First-principles data

Within PBE, the GaAlNAs (11-20) surface in P3m1 (t_film = 5.4 Å) is found to have an electron affinity of 4.64 eV.